Crystal  Space group  Case  Method  Shortest C-Mo interatomic distance [angstrom]  C offset from the closest perfect-lattice P position (a vacancy) [angstrom]
molybdenum phosphide MoP  P-6m2  V_P–C complex, C in 6-fold Mo coordination  r2SCAN  2.35  0.00